Simulation summary

compound	space group	method	result
Cs2MnS2	#72	r2SCAN+rVV10	density 4.01 g/cm^3; energy relative to competing phases -37 meV/atom; cohesive energy per atom 3.60 eV atom⁻¹
Li6NBr3	Fm-3m	r2SCAN+rVV10	density 2.77 g/cm^3; energy relative to competing phases 61 meV/atom; cohesive energy per atom 3.07 eV atom⁻¹
TaVO4	I41md	GGA-PBE	density 7.31 g/cm^3; energy relative to competing phases 4 meV/atom; cohesive energy per atom 6.94 eV atom⁻¹; electronic DOS g(EF) 0.28 per eV per atom
CoMn3O4	#65	r2SCAN+U	density 5.62 g/cm^3; energy relative to competing phases 26 meV/atom
F5HNi3	#31	r2SCAN+U	density 4.75 g/cm^3; energy relative to competing phases 90 meV/atom
AuInTi	#216	r2SCAN meta-GGA	density 9.60 g/cm^3; energy relative to competing phases -2 meV/atom; cohesive energy per atom 3.89 eV atom⁻¹
MgSiZn	#216	HSE06 hybrid DFT	density 3.45 g/cm^3; energy relative to competing phases 70 meV/atom
B2Os4ReTa3	#127	GGA-PBE	density 18.18 g/cm^3; cohesive energy per atom 8.24 eV atom⁻¹; electronic DOS g(EF) 0.30 per eV per atom